compound & functional & remark & valence band step from the substrate to the film [eV] & conduction band step from the substrate to the film [eV] \\
\hline
t-ZrO2(101)/rhombohedral InSe(0001) heterostructure & r2SCAN+rVV10 with HSE06 band edges & - & -2.20 & 2.36 \\
Fm-3m SrF2(110) on P-4m2 AlInP2(112) [zincblende (110)], fit 2 & r2SCAN+rVV10 with HSE06 band edges & - & -5.45 & 1.43 \\
rhombohedral BaSnF6(01-12)/rhombohedral InF3(10-14) heterostructure & r2SCAN+rVV10 with HSE06 band edges & - & 0.115 & 1.43 \\
cubic BeSe(100)/tetragonal Sm2O2Te(101) heterostructure & r2SCAN+rVV10 with HSE06 band edges & 4f levels left out & -0.152 & 1.16 \\
orthorhombic Zn2SnO4(010) [spinel (110)]/tetragonal LaCuOSe(100) heterostructure & r2SCAN+rVV10 with HSE06 band edges & - & -1.86 & -1.67 \\
cubic InAs(110)/tetragonal Ba2CaWO6(112) heterostructure & r2SCAN+rVV10 with HSE06 band edges & - & 2.91 & -1.04 \\
cubic NaF(100)/post-perovskite CaPtO3(011) heterostructure & r2SCAN+rVV10 with HSE06 band edges & - & -3.43 & 2.29 \\
Fm-3m LiF(100) on I4/mmm Rb2CaH4(001) & r2SCAN+rVV10 with HSE06 band edges & - & -4.21 & 3.21 \\
Fm-3m BaS(100) on Pnma BaSi2O5(100) & r2SCAN+rVV10 with HSE06 band edges & - & 2.60 & -1.02 \\
Fm-3m SrF2(110) on I-42d MgSiAs2(001), fit 2 & r2SCAN+rVV10 with HSE06 band edges & - & -5.60 & 1.72 \\
hexagonal BeO(0001)A/orthorhombic Si2N2O(110) heterostructure, coincidence cell 2 & r2SCAN+rVV10 with HSE06 band edges & - & -3.08 & -0.134 \\
orthorhombic Sb2Se3(100)/orthorhombic Bi2S3(100) heterostructure, coincidence cell 2 & r2SCAN+rVV10 with HSE06 band edges & - & 0.572 & 0.287 \\
Pm-3m KNiF3(100) on Pm-3m SrTiO3(100) & r2SCAN+rVV10 with HSE06 band edges & - & -2.00 & 0.904 \\
F-43m InAs(110) on Fd-3m Bi2Sn2O7(110) & r2SCAN+rVV10 with HSE06 band edges & - & 1.50 & -1.71 \\
cubic AlP(110)/rhombohedral RbNdO2(10-14) heterostructure & r2SCAN+rVV10 with HSE06 band edges & 4f levels left out & 1.92 & -0.609 \\
cubic KCl(100)/rhombohedral Y6WO12(01-12) heterostructure & r2SCAN+rVV10 with HSE06 band edges & - & -1.89 & 0.287 \\